Simulation summary

Formula & Case & Functional & Remark & Result \\
\hline
a free-standing (111) film of 2 cation layers cut from polar orthorhombic (Pca21) Hf0.5Zr0.5O2 & polar axis c, Hf and Zr in alternate planes, 1×2 cell, with 1 × (O²⁻ added on the positive face and O²⁻ taken off on the negative face) per 91 Å² cell & r2SCAN+rVV10 & not checked against measurements; it may have no barrier to the lower form; only metastable & mean M–(μ_2-O) bond distance on the face with positive bound charge 2.03 Å; average Bader charge of 2-fold coordinated O on the positive polar surface -1.27 e; mean M–(μ_3-O) bond distance on the face with positive bound charge 2.15 Å; average Bader charge of 3-fold coordinated O on the positive polar surface -1.32 e; mean M–(μ_4-O) bond distance on the face with positive bound charge 2.21 Å; average Bader charge of 4-fold coordinated O on the positive polar surface -1.34 e \\
4-cation-layer rutile (P42/mnm) TiO$_{2}$(110) slab in vacuum & 2×1 in-plane cell, uptake of 2 H$_{2}$O per face per 38 Å² & r2SCAN+rVV10 & not checked against measurements & mean bond distance from surface O to its 2 nearest-neighbor cations 1.86 Å; avg. Bader charge of surface O (CN = 2) -1.11 e; mean bond distance from surface O to its 3 nearest-neighbor cations 1.97 Å; avg. Bader charge of surface O (CN = 3) -1.20 e; ⟨M–H$_{2}$O⟩ bond length for surface H$_{2}$O on 1 metal center 2.28 Å; net Bader charge averaged over surface H$_{2}$O units each bonded to 1 metal ion 0.03 e \\
free-standing (011) slab of polar orthorhombic (Pca21) HfO$_{2}$ with 8 cation layers & polarization axis c, +1.5% applied biaxial strain, 1 OH⁻ bound to the positively poled surface and as many H⁺ to the negatively poled one per 38 Å² cell & r2SCAN+rVV10 & not checked against measurements & mean M–(μ_2-O) bond distance on the face with negative bound charge 2.06 Å; average partial charge (Bader) of O with cation coordination number 2 at the negative polar surface -1.32 e; mean M–(μ_3-O) bond distance on the face with negative bound charge 2.12 Å; average partial charge (Bader) of O with cation coordination number 3 at the negative polar surface -1.32 e; average cation–OH bond length for 2-fold coordinated OH on the negative polar surface 2.20 Å; mean atoms-in-molecules (AIM) charge of OH shared by 2 cations on the negatively poled face -0.71 e \\
a free-standing (011) film of 8 cation layers cut from polar orthorhombic (Pca21) ZrO2 & polar axis c, with 1 × (3 O replaced by 2 N) on each face per 38 Å² cell & r2SCAN+rVV10 & not checked against measurements; it may have no barrier to the lower form; only metastable & mean M–(μ_2-O) bond distance on the face with negative bound charge 2.04 Å; average partial charge (Bader) of O with cation coordination number 2 at the negative polar surface -1.33 e; mean M–(μ_3-O) bond distance on the face with negative bound charge 2.13 Å; average partial charge (Bader) of O with cation coordination number 3 at the negative polar surface -1.33 e \\